Computed values

corundum-type gallium oxide, partner: Ag(111) by r²SCAN -> adhesion work on the Ag(111) surface (r2SCAN meta-GGA) 0.70 J/m², wetting ratio with the silver (111) surface calculated using the r²SCAN meta-GGA 0.39, interfacial energy with Ag(111) (r2SCAN) 1.43 J/m²